DFT results

1. amorphous phase of Hf$_2$Si$_2$O$_5$N$_2$, reaction Si-N + H2 → Si-H + H-N of one molecule with one Si-N bond, one bond picked for low TS energy, r = 1.71 Å, attacked Si coordination: 2 O + 2 N, leaving N coordination: 1 Si + 3 Hf (84°, 123°, 134° to the bond): r²SCAN+rVV10 (remark: a learned potential made the glass) zero-point energy correction to the pre-reaction complex energy (relative to the free gas and the empty glass) 0.15 eV